DFT results

Compound	Case	Method	Remark	Result
free pair of neutral hydrogen and selenium atoms	most stable electronic state found, E = 0 for the dissociated atoms	scalar-relativistic MP2	not checked against measurements	V(r = 0.05 Å) 6614.8 eV; V(r = 0.07 Å) 4147.7 eV; V(r = 0.1 Å) 2435.8 eV; V(r = 0.125 Å) 1702.0 eV; V(r = 0.15 Å) 1241.5 eV; V(r = 0.2 Å) 712.2 eV
free pair of neutral nickel and copper atoms	most stable electronic state found, E = 0 for the dissociated atoms	scalar-relativistic ωB97M-V	not checked against measurements	V(r = 2 Å) -1.525 eV